Compound; Symmetry; System; Theory; Remark; Result
the gas-phase dissociative ionization e⁻ + B(O)H → BO + H⁺ + 2 e⁻; -; -; ωB97M-V//ωB97X-D3(BJ); not checked against measurements; thermochemical threshold at 0 K 18.31 eV
Si0.5Ge0.5(100)-(2×1), with one H on each dimer atom; -; "band of the rock of CH3 bonded to N (the 3rd highest in wavenumber of 3 such; 6 modes per cell) at the reacting site after the step Si-H* + Hf(NMe2)4 → Si-Hf(NMe2)3* + HNMe2, 1.2 nm² cell"; rev-vdW-DF2; "one random arrangement of the alloy; the product may have lower forms"; intensity-weighted band centre (harmonic) 1049 1/cm
alpha-quartz SiO2; No. 154; (B_Si–Ge_Si) defect complex, charge 0, spin 1/2, about C1 symmetry, nucleus: Si with 4 O at 1.61 to 1.62 Å, 3.92 Å from the atom with the most spin; DD-PBE0 on HSE06 geometries; the isotropic part lacks core polarization; "isotropic ²⁹Si hyperfine parameter A_iso 0.42 MHz; anisotropic HF interaction constant b for ²⁹Si (defined by A∥ = a + 2b) -0.25 MHz"
transition state of the gas-phase ligand exchange Ir(EtCp)(chd) + Al(CH3)3 → Ir(CH3)(chd) + Al(EtCp)(CH3)2; -; "singlet path, step 2 of 2; chd: 1,3-cyclohexadiene"; ωB97X-D3(BJ); -; "Al-C internuclear distance for the bond formed in going from reactants to products 2.28 Å; MBO of the Al–C bond that forms in the reaction 1.92"
the gas-phase dissociation Fe(CO) → Fe + CO; -; -; B2GP-PLYP-D3(BJ)//ωB97X-D3(BJ); "not checked against measurements; a ground state's spin is unsure; the neutral has a lower form"; bond dissociation energy at 0 K 0.31 eV
gas-phase dissociation SiHMe(OEt) → SiMe(OEt) + H; -; -; PBE0-D3(BJ)//ωB97X-D3(BJ); not checked against measurements; bond dissociation energy at 0 K 2.34 eV
6-cation-layer unsupported (112) slab of anatase TiO2 (space group I41/amd); -; 29 Å² surface cell, 1 × (one O swapped for 2 F) on each of the top and bottom faces; r2SCAN+rVV10; not checked against measurements; "mean bond length of surface oxygen with 3 cation neighbours 1.95 Å; average Bader charge on surface O atoms bonded to 3 cations -1.17 e"
amorphous multicomponent oxide with In, Ga and Zn cations in a mole ratio of 1:3:6; -; "Zn atom (bonded to 4 O; 3.05 Å from the defect) at an O vacancy holding one H (charge -1; as H on metal; the missing O was bonded to 1 Ga and 3 Zn; nearest metals Ga at 1.7 Å, Zn at 2.0 Å, Zn at 2.7 Å, Zn at 3.1 Å and Zn at 3.2 Å)"; LAK on r2SCAN geometries; "such values missed their lab check; a learned potential made the glass; it may ionize in a larger cell; metals trap two of the electrons, and in HSE06 such forms are almost never as stable as charge +1"; ⁶⁷Zn C_Q 25.0 MHz